First-principles data

Within DFT-PBEsol, a (11-20) film of tantalum(III) nitride (TaN) (with a thickness of about 10 Å) is found to have a N(E) within ~0.2 eV of EF of 0.433 states/eV per atom.
the rocksalt chromium(III) nitride(110) surface [Fm-3m] (7.2 Å slab) was studied in DFT-PBEsol (remark: not the ground state; doubtful: the cells may be in different spin or electronic states, so their differences needn't come from the stated change), where its N(E) within ~0.2 eV of EF equals 0.926 states/eV per atom, its electron spin polarization in an energy window around EF equals 27.65 % and its highest spin moment of any atom equals 2.161 μ_B.
Within DFT (r2SCAN), the bcc indium metal(001) surface (5.7 Å slab) (remark: doubtful) is found to have a N(E) within ~0.2 eV of EF of 0.562 states/eV per atom.
A (100)-oriented surface of zirconium tantalum iridium silicide (ZrTaIr₂Si₂) [Pmn2₁] (3.9 Å slab) was studied in DFT (r2SCAN), where its N(E) within ~0.2 eV of EF equals 0.589 states/eV per atom.
The (11-20) surface of CoNiCu2Al6 [P3m1] (8.1 Å film) was studied in DFT-PBEsol (remark: doubtful), where its N(E) within ~0.2 eV of EF equals 0.414 states/eV per atom.
Within DFT-PBEsol, the fct PtCo(110) surface (7.5 Å slab) is found to have a N(E) within ~0.2 eV of EF of 1.440 states/eV per atom, an electron spin polarization in an energy window around EF of -65.06 % and a highest spin moment of any atom of 2.058 μ_B.
Within DFT-PBE, a (010)-oriented surface of cobalt palladium silicide (CoPdSi₂) [P2₁/m] (9.9 Å slab) is found to have a N(E) within ~0.2 eV of EF of 0.403 states/eV per atom.
Within DFT-PBE, the (100) surface of TiSi [Cmmm] (10.9 Å film) is found to have a N(E) within ~0.2 eV of EF of 0.637 states/eV per atom.